Task: estimate the r2SCAN ΔSCF on r2SCAN+rVV10 geometries result for a surface Hf atom (bonded to 6 O, and to O of the adsorbate; 1.0 Å below the adsorbate-free surface's top heavy atom) beside the adsorbed product of the step O-Hf(NMe2)3* + H2O → O-Hf(NMe2)2(OH)* + HNMe2 (earlier: Hf(NMe2)4 binds at O-H and loses NMe2 as HNMe2) on hydroxyl-covered monoclinic HfO2(001) with a bridging OH density of 7.6 × 10¹⁴ cm⁻² (coverage 0.95 per nm²) (remark: its lab check passed, but had no case like this; its calibration, in a metal, may not carry over; the product may have lower forms; less sure for a transition metal in a compound).
Answer: Hf 4f7/2 core-level binding energy (CLBE, from the surface's pre-adsorption vacuum level, aligned to one measured peak) 21.32 eV